Computed values

## CdF₂(111) surface, reaction Cd* + 2 F* + CH3COOH(g) → Cd vacancy + CdF(CH3COO)(g) + HF(g) at a top Cd atom (originally bonded to 7 F), 1.50 nm² cell
r2SCAN+rVV10 results
remark: this method missed its lab check on which materials etch
overall reaction energy per atom removed: 4.43 eV